First-principles data

| formula | symmetry | system | theory | remark | result |
|---|---|---|---|---|---|
| gas-phase dissociative ionization e⁻ + MoOCl(NEt2) → MoOCl + NEt2⁺ (rearranged) + 2 e⁻ | - | - | B2GP-PLYP-D3(BJ)//ωB97X-D3(BJ) | not checked against measurements; a ground state's spin is unsure | thermodynamic threshold (T = 0 K) 8.59 eV |
| gaseous Fe(CO)(NO)⁺ | - | triplet, cation of: carbonyl(nitrosyl)iron | ωB97X-D3(BJ) | a ground state's spin is unsure | internuclear separation R(Fe–C) 2.072 Å; internuclear separation R(Fe–N) 1.754 Å; angle between the Fe–C and Fe–N bonds 157 deg |
| dititanium nitride | P42/mnm | Mn dopant on a Ti site (Mn_Ti), element-rich limits at μi = μi(pure element) or where a vacancy formation energy reaches zero, other compounds neglected | DFT (r2SCAN) | not checked against measurements | dissolution energy of Mn from bulk Mn (Ti-rich) 1.73 eV; dissolution energy of Mn from bulk Mn (N-rich) -0.47 eV |
| Cl at the asymmetric 82° grain boundary (-1 3 -2)/(-1 0 1) in C54 TiSi2 | - | lowest arrangement found, 4.97 solute atoms per nm², with a the shortest axis and c the longest | PBEsol + Landauer transport | the same calculation in r2SCAN missed its lab check on pure metals' clean boundaries; the solute changed the boundary's structure; a lower structure may exist | change in specific resistance relative to the clean grain boundary 0.8 fΩ m²; AR 2.81 fΩ m²; average probability that an electron coming from the (-1 3 -2) grain is reflected 63.7 %; average probability that an electron coming from the (-1 0 1) grain is reflected 64.6 %; area-normalised Landauer conductance, G/A 0.2285 ×10¹⁵ S/m² |
| gaseous SiMe3(nBu) | - | - | PBE0-D3(BJ) | - | permanent dipole moment 0.08 D; E(HOMO) -7.74 eV; calculated HOMO–LUMO gap 7.50 eV; E_ZPVE 611.7 kJ mol⁻¹; standard-state entropy at 298 K 461 J/(mol K); harmonic wavenumber of the strongest infrared band 877 cm-1 |
| wurtzite-structure AlN with 16.7% of its cation sites occupied by Cr | - | σ = 0, Al40Cr8N48 SQS (one configuration), lowest path found for P reversal of 48 f.u., no constraint on the path | DFT (r2SCAN) | not checked against measurements; an electronic state is unsure | ferroelectric switching barrier 76.2 meV per formula unit |
| rebonded SB-stepped Si(001)-2×1 surface (otherwise bare) | - | reaction H* + H* → H2(g) (recombinative desorption) at the two atoms of the upper terrace's last dimer (Si-H and Ge-H), in-plane supercell area 4.73 nm² | rev-vdW-DF2//r2SCAN+rVV10 | not checked against measurements; a structure isn't fully relaxed; includes a rearrangement after desorption; its electronic state is in doubt; other bonds change too; the steps were kept buckled, though a level form with spins is lower in some methods | E_des of the gaseous product -0.16 eV |
| PdAl | P213 | randomly distributed substitutional Al on Pd sites, 6.2 defects per 100 lattice sites, i.e. 12% of the Pd sublattice | r2SCAN on PBEsol geometries | - | DOS at EF 0.25 states/(eV atom) |